Simulation summary

* BaRuGa2Al (space group P4/mmm, #123): DFT-r2SCAN real part of the dielectric function at 633 nm 13, imaginary part of the dielectric function at 633 nm 13
* ScHfPd4 (space group C2/m, #12): DFT-r2SCAN real part of the dielectric function at 633 nm 3.1, imaginary part of the dielectric function at 633 nm 9.8
* FeCo2RhN (space group P4/mmm, #123): DFT-r2SCAN real part of the dielectric function at 633 nm 5.5, imaginary part of the dielectric function at 633 nm 20
* Ca2Ag3Sn2 (space group C2/m): DFT-r2SCAN real part of the dielectric function at 633 nm -4.0, imaginary part of the dielectric function at 633 nm 18
* CaAg4Ga2 (space group P42/mnm, #136): DFT-r2SCAN real part of the dielectric function at 633 nm -14, imaginary part of the dielectric function at 633 nm 13
* YbAg2Se2 (space group P-3m1, #164): DFT-r2SCAN real part of the dielectric function at 633 nm 7.1, imaginary part of the dielectric function at 633 nm 2.0
* NiIr2Te4 (space group Fd-3m, #227): DFT-r2SCAN real part of the dielectric function at 633 nm 8.4, imaginary part of the dielectric function at 633 nm 15
* ScTaB3 (space group Cmcm): DFT-r2SCAN real part of the dielectric function at 633 nm 7.5, imaginary part of the dielectric function at 633 nm 15
* VMn3Rh4 (space group Pmmm, #47): DFT-r2SCAN real part of the dielectric function at 633 nm -3.2, imaginary part of the dielectric function at 633 nm 29
* CuSi3P4 (space group Fmm2): DFT-r2SCAN real part of the dielectric function at 633 nm 11, imaginary part of the dielectric function at 633 nm 2.8
* Sc6Ge5 (space group Ibam, #72): DFT-r2SCAN real part of the dielectric function at 633 nm 5.1, imaginary part of the dielectric function at 633 nm 22
* La3PdAg2 (space group Cmmm, #65): DFT-r2SCAN real part of the dielectric function at 633 nm 0.89, imaginary part of the dielectric function at 633 nm 11